At the ωB97M-V//ωB97X-D3(BJ) level, the gas-phase reaction SiCl(CH3)3 + Si(NH2)4 → Si(CH3)3(NH2) + SiCl(NH2)3 (second reactant: a molecular model of an amino group; surface modeled: silicon nitride) (remark: not checked against measurements) shows a singlet TS enthalpy at 298 K with respect to the isolated reactants (step 1 of 2) of 71.4 kJ/mol.
At the r2SCAN-D4//ωB97X-D3(BJ) level, the gas-phase ligand exchange Ir(acac)(CO)2 + SiH2I2 → IrI(CO)2 + SiH2IOC(CH3)(CHC(CH3)(O)) (acac: acetylacetonate) (remark: not checked against measurements) shows a singlet TS enthalpy at 298 K with respect to the isolated reactants (step 2 of 2) of 68.3 kJ/mol.
At the CCSD(T)//ωB97X-D3(BJ) level, the exchange reaction NbCl₅(g) + AlH(CH₃)₂(g) → NbHCl₄(g) + Al(CH₃)₂Cl(g) (remark: not checked against measurements; its basis overbinds saddles with such heavy atoms, so the barrier is probably too low) shows a singlet TS enthalpy at 298 K with respect to the isolated reactants (step 2 of 2) of -114.8 kJ/mol.
At the ωB97M-V//ωB97X-D3(BJ) level, the silylation channel of the gas-phase Rh(CH₂CHCH₂)(CO)₂ + Si₂H₆ reaction leading to Rh(SiH₃)(CO)₂ + SiH₃CH₂CHCH₂ (remark: not checked against measurements) shows a singlet TS enthalpy at 298 K with respect to the isolated reactants (step 1 of 2) of 27.6 kJ/mol.
According to PW6B95-D3(BJ)//ωB97X-D3(BJ), the gas-phase protolysis Ru(CH3)Cp(CO)2 + HCl → RuCpCl(CO)2 + CH4 (remark: the same calculation in ωB97M-V missed its lab check on activation energies; one step's saddle wasn't found in DFT) has a singlet TS enthalpy at 298 K with respect to the isolated reactants (step 1 of 2) of 83.0 kJ/mol.
According to ωB97M-V//ωB97X-D3(BJ), the gas-phase silylation Ir(acac)(cod) + Si2H6 → Ir(SiH3)(cod) + SiH3OC(CH3)(CHC(CH3)(O)) (acac: acetylacetonate, cod: 1,5-cyclooctadiene) (remark: not checked against measurements; a far lower saddle may exist) has a singlet TS enthalpy at 298 K with respect to the isolated reactants (step 1 of 2) of 44.7 kJ/mol.
According to CCSD(T)//ωB97X-D3(BJ), the exchange reaction IrF₆(g) + BH₃(g) → IrHF₅(g) + BH₂F(g) (remark: not checked against measurements; DFT didn't confirm the whole path; strong spin-orbit coupling is left out; its basis overbinds saddles with such heavy atoms, so the barrier is probably too low) has a transition-state enthalpy at 298 K (relative to the separated reactants, quartet path, step 2 of 2) of -35.4 kJ/mol.
According to PW6B95-D3(BJ)//ωB97X-D3(BJ), the gas-phase reaction between MoO₂I₂ and HCHO yielding the addition product Mo(HCOO)(OH)I₂ (remark: not checked against measurements) has a singlet TS enthalpy at 298 K with respect to the isolated reactants (step 2 of 2) of 193.9 kJ/mol.
At the PW6B95-D3(BJ)//ωB97X-D3(BJ) level, the gas-phase ligand exchange Mo(CH2CHCH2)Cp(CO)2 + Al(CH3)3 → Mo(CH2CHCH2)(CH3)(CO)2 + Al(CH3)2Cp (remark: not checked against measurements) shows a singlet TS enthalpy at 298 K with respect to the isolated reactants (step 1 of 2) of 132.7 kJ/mol.
At the PBE0-D3(BJ)//ωB97X-D3(BJ) level, the gas-phase ligand exchange MoHCp(CO)3 + AlH3 → MoH2(CO)3 + AlH2Cp (remark: not checked against measurements) shows a singlet TS enthalpy at 298 K with respect to the isolated reactants (step 1 of 2) of 60.9 kJ/mol.
At the PBE0-D3(BJ)//ωB97X-D3(BJ) level, the gas-phase reaction Mo(MeCp)(CO)2(NO) + Si(NH2)4 → Mo(NH2)(CO)2(NO) + Si(NH2)3(cyclo[C(CH3)CHCHCHCH]) (second reactant: a molecular model of an amino group; surface modeled: silicon nitride) (remark: not checked against measurements; another of the model's groups binds in the highest saddle, which may lie too low) shows a singlet TS enthalpy at 298 K with respect to the isolated reactants (step 1 of 2) of 144.8 kJ/mol.
At the CCSD(T)//ωB97X-D3(BJ) level, the gas-phase reaction between MoOCl₄ and BH₃ yielding the addition product MoH(BH₂O)Cl₄ (remark: not checked against measurements; one step's saddle wasn't found in DFT; its basis overbinds saddles with such heavy atoms, so the barrier is probably too low) shows a singlet TS enthalpy at 298 K with respect to the isolated reactants (step 1 of 2) of 12.2 kJ/mol.
According to ωB97M-V//ωB97X-D3(BJ), the gas-phase ligand exchange NiCp2 + AlCl3 → NiCpCl + AlCpCl2 (remark: not checked against measurements) has a TS enthalpy at 298 K vs. separated reactants (triplet path, step 1 of 2) of -27.7 kJ/mol.
At the r2SCAN-D4//ωB97X-D3(BJ) level, the gas-phase ligand exchange Rh(CH2CHCHCH2)Cp + Al(CH3)3 → Rh(CH2CHCHCH2)(CH3) + Al(CH3)2Cp (remark: not checked against measurements) shows a singlet TS enthalpy at 298 K with respect to the isolated reactants (step 1 of 2) of 52.0 kJ/mol.
At the PW6B95-D3(BJ)//ωB97X-D3(BJ) level, the exchange reaction SiF₄(g) + AlH(CH₃)₂(g) → SiHF₃(g) + Al(CH₃)₂F(g) (remark: not checked against measurements) shows a singlet TS enthalpy at 298 K with respect to the isolated reactants (step 1 of 2) of -19.1 kJ/mol.
According to r2SCAN-D4//ωB97X-D3(BJ), the gas-phase ligand exchange SiH2Cl2 + Al(N(CH3)2)3 → SiHCl2N(CH3)2 + AlH(N(CH3)2)2 (remark: not checked against measurements; a lower saddle may exist) has a singlet TS enthalpy at 298 K with respect to the isolated reactants (step 1 of 2) of -9.9 kJ/mol.
At the r2SCAN-D4//ωB97X-D3(BJ) level, the gas-phase silylation Rh(acac)(cod) + Si2H6 → Rh(SiH3)(cod) + SiH3OC(CH3)(CHC(CH3)(O)) (acac: acetylacetonate, cod: 1,5-cyclooctadiene) (remark: not checked against measurements; a far lower saddle may exist) shows a singlet TS enthalpy at 298 K with respect to the isolated reactants (step 2 of 2) of 41.2 kJ/mol.
At the PW6B95-D3(BJ)//ωB97X-D3(BJ) (ωB97X-V for some structures) level, the exchange reaction MoOCl₄(g) + AlH₃(g) → MoH(O)Cl₃(g) + AlH₂Cl(g) (remark: not checked against measurements) shows a singlet TS enthalpy at 298 K with respect to the isolated reactants (step 2 of 2) of -96.8 kJ/mol.
At the PBE0-D3(BJ)//ωB97X-D3(BJ) level, the exchange reaction MoF₆(g) + TiCl₄(g) → MoClF₅(g) + TiCl₃F(g) (remark: not checked against measurements) shows a singlet TS enthalpy at 298 K with respect to the isolated reactants (step 2 of 2) of 48.0 kJ/mol.
At the ωB97M-V//ωB97X-D3(BJ) level, the exchange reaction IrF₆(g) + SiCl₄(g) → IrClF₅(g) + SiCl₃F(g) (remark: not checked against measurements; strong spin-orbit coupling is left out) shows a transition-state enthalpy at 298 K (relative to the separated reactants, quartet path, step 1 of 2) of 102.5 kJ/mol.
According to PW6B95-D3(BJ)//ωB97X-D3(BJ), the gas-phase protolysis Ru(EtCp)(dmpd) + HCl → Ru(EtCp)Cl + Hdmpd (Hdmpd: 2,4-dimethyl-1,3-pentadiene, dmpd: 2,4-dimethylpentadienyl) (remark: the same calculation in ωB97M-V missed its lab check on activation energies) has a singlet TS enthalpy at 298 K with respect to the isolated reactants (step 2 of 2) of 40.7 kJ/mol.
At the r2SCAN-D4//ωB97X-D3(BJ) level, the gas-phase ligand exchange Cu(Me-amd) + BH3 → CuH + BH2N(C(CH3)(NCH3))(CH3) (Me-amd: N,N'-dimethylacetamidinate) (remark: not checked against measurements) shows a singlet TS enthalpy at 298 K with respect to the isolated reactants (step 2 of 2) of -267.5 kJ/mol.
According to PBE0-D3(BJ)//ωB97X-D3(BJ), the gas-phase protolysis Mo(CH2CHCH2)Cp(CO)2 + HI → Mo(CH2CHCH2)I(CO)2 + CpH (remark: the same calculation in ωB97M-V missed its lab check on activation energies; DFT didn't confirm the whole path; the saddle lies below the separated products; part of the path wasn't followed, so the barrier may be higher) has a relative enthalpy ΔH of the singlet TS at 298 K (separated reactants as zero) of 75.2 kJ/mol.
At the ωB97M-V//ωB97X-D3(BJ) level, the gas-phase ligand exchange Rh(cod)Cp + Al(CH3)3 → Rh(CH3)(cod) + Al(CH3)2Cp (cod: 1,5-cyclooctadiene) (remark: not checked against measurements) shows a singlet TS enthalpy at 298 K with respect to the isolated reactants (step 1 of 2) of 64.6 kJ/mol.